{"compound": "α-cristobalite SiO2(101) with a single-silanol density of 4.9 nm⁻²", "system": "band of the Si-O stretch of OH bonded to Si (the higher in wavenumber of 2 such; one mode per cell) at the reacting site after the step Zn-O-H* + Hf(NMe2)4 → Zn-O-Hf(NMe2)3* + HNMe2 (earlier: ZnMe2 binds at O-H and loses Me as CH4, then H2O replaces the grafted group's Me with OH, releasing CH4), supercell cross-section 1.6 nm²", "method": "DFT (PBEsol)", "remark": "not checked against measurements; the product may have lower forms; rough, from few k-points", "per-cell infrared absorption intensity summed over x and y in the surface plane [km/mol]": 140}
{"compound": "CuAu-type In0.5Ga0.5As", "system": "As-on-Ga antisite defect, N↑ − N↓ equivalent to 0 μB at q = +2 and 1 μB at q = +1", "method": "HSE06 hybrid DFT", "remark": "such values missed their lab check", "E_rel (q = +2, from the q = +1 geometry) [eV]": 0.17, "Huang–Rhys factor S for relaxation in charge state +2 from the geometry of charge state +1": 9.4, "effective phonon energy at charge +2, +2/+1 configuration coordinate [meV]": 17, "E_rel (q = +1, from the q = +2 geometry) [eV]": 0.17, "Huang–Rhys factor S for relaxation in charge state +1 from the geometry of charge state +2": 9.7, "effective phonon energy at charge +1, +2/+1 configuration coordinate [meV]": 17}
{"compound": "SiH3SiH2SiH2* dissociation into SiH3SiH2* and SiH2* on the Co/Si-terminated CoSi2(110) surface", "method": "harmonic transition-state theory on rev-vdW-DF2", "remark": "this method missed its lab check on barriers; a bond is so stretched that an adsorbate may be little more than its pieces; the barrier may be far too high, as the path may not begin at the reactant's lowest pose", "log10 of the forward rate constant in s⁻¹ at 200 °C": 4.9, "log10 of the forward rate constant in s⁻¹ at 300 °C": 6.3, "log10 of the forward rate constant in s⁻¹ at 400 °C": 7.3, "300 °C reverse rate constant per site at unit coverages, log10(k/s⁻¹)": 3.2}
{"compound": "bare tetragonal SrTiO3(001), SrO-ended", "system": "ordered monolayer of the thiol C4H10S (R-SH → RS* + H*, R = butyl, H* on a surface anion), Γ = 3.3 molecules nm⁻², 1/cell", "method": "BEEF-vdW on rev-vdW-DF2 geometries", "remark": "not checked against measurements", "grafting energy per molecule from the vapour onto the ungrafted surface (favourable when negative) [eV]": -1.37}
{"compound": "CH2CH(CH2)O(ads) → CH2CH(CH)O(ads) + H(ads) on the Ir(100) surface", "method": "rev-vdW-DF2", "remark": "not checked against measurements", "ΔE_rxn (species adsorbed separately) [eV]": -0.06}
{"compound": "CH3OH(ads) → CH3O(ads) + H(ads) on Mo(321) at a CH2CHCH2 precoverage of 2.7 nm⁻²", "system": "cell cross-section 1.11 nm^2", "method": "rev-vdW-DF2", "transition-state O–H bond length for the bond being broken [Å]": 1.27, "magnitude of the imaginary frequency at the transition state in the rigid-slab approximation [cm⁻¹]": 1292, "q_Bader(ads) at the TS [e]": -0.42, "ZPE correction to the forward barrier [eV]": -0.18}
{"compound": "ordered Hf0.5Zr0.5O2", "space_group": "Pc, No. 7", "system": "Sc dopant on a Hf site next to an Al dopant on a Hf site, polar orthorhombic phase, Hf and Zr in alternate (001) planes, charge -1, spin 1/2, about C1 symmetry, nucleus: Al with 6 O at 1.91 to 2.01 Å, part of the defect, 1.91 Å from the atom with the most spin", "method": "PBEsol on HSE06 geometries", "remark": "this charge is never the stable one; the isotropic part lacks core polarization", "isotropic hyperfine parameter a for ²⁷Al [MHz]": -25.5, "b(²⁷Al) = (A_∥ − A_iso)/2 [MHz]": 0.89}
{"compound": "β-gallium(III) oxide", "system": "Ir dopant on a Ga site, lowest formation energy configuration for each q", "method": "DD-r2SCAN", "remark": "not checked against measurements", "relaxation volume ΔV_rel of the +1 charge state, Fermi energy at the valence band edge [Å3]": 2.9, "relaxation volume ΔV_rel of the +1 charge state, Fermi energy at the conduction band edge [Å3]": 10.0}
{"compound": "amorphous GaZnO_x (Ga/Zn = 5/1)", "system": "O atom (of a hydroxyl; neighbours Ga at 1.82 Å (which has 4 O), Ga at 1.97 Å (6 O); H at 0.979 Å; 0.98 Å from the defect) at interstitial H (charge +1; as a hydroxyl; nearest metals Ga at 2.3 Å, Ga at 2.4 Å, Ga at 2.5 Å, Ga at 2.5 Å and Ga at 3.1 Å)", "method": "r2SCAN with a full core hole", "remark": "such values missed their lab check; a learned potential made the glass", "O K-edge XANES onset shift (same atom, with defect minus without) [eV]": 1.87, "O K-edge XAS centroid shift vs. the same atom in the defect-free structure [eV]": 0.86}
{"compound": "amorphous GaZnO_x (Ga/Zn = 2/1)", "system": "Ga atom (bonded to 4 O; 3.67 Å from the defect) at an O vacancy (charge +2; the missing O was bonded to 2 Ga and 1 Zn; nearest metals Zn at 2.2 Å, Ga at 2.9 Å, Ga at 3.4 Å, Ga at 3.4 Å and Zn at 3.4 Å)", "method": "HSE06 on r2SCAN geometries", "remark": "such values missed their lab check; a learned potential made the glass; includes a lasting rearrangement of the glass; the sign means little, as η is near 1", "⁷¹Ga quadrupolar coupling constant C_Q [MHz]": 16.8}
{"compound": "reaction Ru(hfac)2(CO)2* → Ru(hfac)2(CO)* + CO* on Ru(0001) precovered with 5.0 H per nm²", "system": "1.59 nm² cell, hfac: hexafluoroacetylacetonate", "method": "optB88-vdW//rev-vdW-DF2", "remark": "the same calculation in rev-vdW-DF2 missed its lab check on clean surfaces' barriers; the search may have missed a lower arrangement of the layer; any barrier to entering the layer is left out", "transition-state energy referenced to the vapour-phase reactant [eV]": -2.96}
{"compound": "HF on the Al-terminated (110) surface of D0₂₃ ZrAl3", "method": "detailed balance with unit sticking on rev-vdW-DF2", "remark": "this method missed its lab check on binding energies; some starts fell apart, so it may be short-lived", "log10 of the rate constant for desorption in s⁻¹ at 200 °C": 11.5, "log10 of the rate constant for desorption in s⁻¹ at 300 °C": 11.9, "log10 of the rate constant for desorption in s⁻¹ at 400 °C": 12.2}
{"compound": "amorphous In-Ga-Zn oxide (In:Ga:Zn = 1:2:1)", "system": "metal with a share of the trapped electrons at interstitial H (charge -1; with two electrons trapped on metals)", "method": "HSE06 ΔSCF on r2SCAN geometries", "remark": "not checked against measurements; a learned potential made the glass; some sites may ionize in a larger cell; some sites include a lasting rearrangement of the glass; most sites are probably less stable than at charge +1", "1σ spread of the Zn 2p core-level binding-energy shift over 10 sites where that atom is Zn [eV]": 0.33}
{"compound": "gas-phase abstraction Cu(P(CH3)3)(acac) + Cl → Cu(CH3C(O)CHC(CH2)O)(P(CH3)3) + HCl", "system": "acac: acetylacetonate", "method": "ωB97X-D3(BJ)", "Cu Hirshfeld charge (first product) [e]": 0.28, "new Cl–H bond length in the second product [Å]": 1.28, "Mayer bond order of the second product's new chlorine–hydrogen bond": 0.99, "Hirshfeld charge on Cl in the second product [e]": -0.13}
{"compound": "anatase TiO2 supercell of 16 formula units with 1 Pb and 2 Ta substituting for Ti", "system": "most favorable arrangement found, P1 symmetry, no external stress, a ≤ b in the ideal anatase frame", "method": "DFT (PBEsol)", "remark": "the same calculation in PBEsol on the r2SCAN+rVV10 structure missed its lab check", "electronic dielectric constant along a": 6.29, "high-frequency dielectric constant along b": 6.38, "optical-frequency dielectric constant for E ∥ c": 5.77}
{"compound": "polar orthorhombic Hf0.25Zr0.75O2 (space group 29) with a cation-site Si fraction of 6.25%", "system": "cell relaxed to zero stress, single Zr23Hf7Si2O64 SQS, all units switched together through Pbcm, oxygen penetrating the cation planes", "method": "r2SCAN+rVV10", "remark": "not checked against measurements; a more distorted form of the stress-free polar phase is lower", "ferroelectric switching energy barrier [meV per formula unit]": 167.1, "energy of the polarization-reversed state with respect to the starting state, for a fixed dopant arrangement [meV per formula unit]": -0.7, "P_sp (half the switching charge along c) [μC/cm²]": 82.1}
{"compound": "second intermediate in the aqueous oxidation of the Si-Ge bond of SiH(OH)2-GeH3 (a cluster model of SiGe) by H2O2 with HF", "system": "3 further explicit waters, etchant at 1 mol/L, its parts already together, multistep oxidation; at this point: adduct", "method": "ωB97M-V/SMD//B3LYP-D4", "Wiberg bond index of the Si–Ge bond to the leaving group": 0.89, "central Si atomic charge (IAO) [e]": 1.24, "intrinsic atomic orbital (IAO) charge of the departing germanium [e]": 0.15}
{"compound": "HCl etching of the Sn-O bond of the Sn(OH)3-OIn(OH)2(H2O) cluster (model of an In, Ga, Zn or Sn oxide, e.g. IGZO or ITO) in water", "system": "explicit solvation by 3 extra waters, 1 molar etchant in preassociated form, bond from metal to entering group formed first", "method": "PBE0-D3(BJ)/SMD//B3LYP-D4", "remark": "this method missed its lab check; the change with temperature is unreliable; the metal has fewer neighbors than in many solids, so may react far more easily than its film; the metal may hold too few waters; ωB97M-V's barriers on metals are below measured ones; forms with a further bridge, which can be much lower, were left out", "log10(k_Eyring/s⁻¹) per bond at 80 °C with 1 mol/L pre-associated etchant": 6.0}
{"compound": "C-for-N substitution near the interface of pseudomorphic Al0.25Ga0.75N on GaN(0001)", "system": "3.6 Å into the Al0.25Ga0.75N from interface 1, the Ga face, (0001), of GaN against Al0.25Ga0.75N", "method": "HISS", "remark": "one site in one model; shallow levels aren't counted", "energetically favoured charge state with E_F at the top of the GaN valence band [e]": 1, "thermodynamically stable charge state at E_F = E_CBM in GaN [e]": -1}
{"compound": "clean anatase TiO2(101) surface", "system": "ordered monolayer of the alcohol C10H5F17O (R-OH → RO* + H*, R = 1H,1H,2H,2H-perfluorodecyl, H* on a surface anion), Γ = 2.07 molecules nm⁻², 2/cell", "method": "BEEF-vdW on rev-vdW-DF2 geometries", "remark": "not checked against measurements", "grafting energy per molecule from the vapour onto the ungrafted surface (favourable when negative) [eV]": -1.39}
{"compound": "orthorhombic scandium monosilicide (ScSi)", "space_group": "Cmcm, No. 63", "system": "missing Sc atom next to a C interstitial defect, in a hole beside the vacant site", "method": "PBEsol + defect scattering theory", "remark": "not checked against measurements; probably only metastable against splitting into two defects", "direction-averaged residual resistivity per atomic percent in the dilute limit [μΩ cm per at.%]": 63.8}
{"compound": "α-Al2O3", "space_group": "R-3c", "system": "Mg on Al's site next to N on O's site, charge 0, spin 1, about C1 symmetry, nucleus: Al with 5 O at 1.80 to 1.94 Å and 1 N at 2.25 Å, 2.25 Å from the atom with the most spin", "method": "r2SCAN on HSE06 geometries", "remark": "the isotropic part lacks core polarization", "isotropic hyperfine parameter a for ²⁷Al [MHz]": -9.67, "b(²⁷Al) = (A_∥ − A_iso)/2 [MHz]": 2.03}
{"compound": "cubic Mo3Al", "space_group": "Pm-3n, No. 223", "system": "vacancy-mediated migration of Ca, substituting for Mo, as a complex with a vacant Mo site", "method": "RPBE on r2SCAN geometries", "remark": "not checked against measurements", "vacancy–solute binding energy, positive for attraction [eV]": 1.80}
{"compound": "wurtzite aluminum nitride", "system": "vanadium dopant on an Al site, charge 0, spin 1, about C3v symmetry, nucleus: Al with 4 N at 1.88 to 1.90 Å, 3.05 Å from the atom with the most spin, mean of 3 alike", "method": "PBEsol on HSE06 geometries", "remark": "the isotropic part lacks core polarization", "isotropic hyperfine parameter a for ²⁷Al [MHz]": 11.2, "b(²⁷Al) = (A_∥ − A_iso)/2 [MHz]": 0.79}